| Crystal | Symmetry | Case | Functional | Remark | Result | observed |
|---|---|---|---|---|---|---|
| Al$_2$GaNi$_4$Y | R$\bar{3}$m | (10$\bar{1}$0)-oriented surface, film thickness 4.6 Å | DFT (PBEsol) | - | electronic density of states near the Fermi level (within about 0.2 eV) 0.630 states/eV per atom | - |
| FeCd$_4$OTe$_3$Se | P1 | - | SevenNet-l3i5 (machine-learned potential) | - | bulk elastic modulus 38 GPa | - |
| Nb$_2$TiSiGe$_5$ | C2 | - | PET-OMat-S (machine-learned potential) | - | Voigt–Reuss–Hill shear modulus 90.70 GPa; Hill Young's modulus E$_H$ 222.3 GPa; highest Gamma-point phonon wavenumber of the calculated cell 331.5 1/cm; mixing energy relative to TiNb$_2$Ge$_6$ and TiNb$_2$Si$_6$ in the C222 structure 14.38 meV atom⁻¹; Poisson's ratio from the Hill-averaged bulk and shear moduli 0.226; aggregate compressional wave velocity V$_P$ 5.976 km/s | - |
| CsSnS3 | P-1 | (110) surface, 7.2 Å film | HISS | - | calculated bandgap 3.6 eV | bulk CsSnS3 (triclinic, P-1): band gap = 2.44 eV |
| Si$_5$C$_3$ | P3m1 | neutral interstitial lithium atom, 32-atom supercell | r2SCAN+rVV10 | - | electronic density of states near the Fermi level (within about 0.4 eV) 0.125 states/eV per atom | - |
| Na$_6$Rb$_3$SbAs$_2$O$_{12}$ | I222 | - | MACE-MPA-0 (machine-learned potential) | - | mean atomic volume 17 Å3/atom | - |
| Al$_2$AuSc$_3$ | P4/mmm | - | hybrid DFT (HSE06) | - | bulk elastic modulus 89 GPa | - |
| NiNaO$_2$ | P2$_1$/c | (010)-oriented surface, film thickness 6.0 Å | hybrid DFT (HSE06) | - | valence band maximum below the vacuum level 5.1 eV | - |
| Pt$_5$Se$_9$Te | P1 | niobium-on-platinum substitution (site 5 of 5), substituted fraction x = 1/10 | r2SCAN-L | - | electronic density of states near the Fermi level (within about 0.4 eV) 0.306 states/eV per atom | - |
| InHfTi$_6$ | Amm2 | - | PET-OMat-S (machine-learned potential) | - | mean atomic volume 19 Å3/atom | - |
| RhIr | Pmmn | (110)-oriented surface, film thickness 8.8 Å | DFT (r2SCAN) | - | calculated bandgap 0.0 eV | - |
| Co$_2$NbScSb$_2$ | Pmn2$_1$ | (110)-oriented surface, film thickness 11.3 Å | rVV10 | doubtful: the gap is so narrow that the bands may be crossed or inverted | calculated bandgap 0.1 eV | - |
| Ca$_6$Sb$_5$P | P31m | - | DFT (r2SCAN) | - | E$_f$ -1.1 eV/atom | - |
| La$_4$Sb$_3$O$_4$ | C2 | neutral vacant lanthanum site (site 2 of 3), 33-atom supercell | DFT (r2SCAN) | - | electronic density of states near the Fermi level (within about 0.4 eV) 0.265 states/eV per atom | - |
| In5Ga3N8 | Pm | neutral Ga-on-In antisite (site 3 of 5), 32-atom cell, from the pure elements | DFT (r2SCAN) | - | ΔE$_f$ -0.7 eV | - |
| B$_5$N$_4$As | Imm2 | cadmium-on-boron substitution (next to 4 N), substituted fraction x = 1/25 | hybrid DFT (HSE06) | - | electronic density of states near the Fermi level (within about 0.4 eV) 0.031 states/eV per atom | - |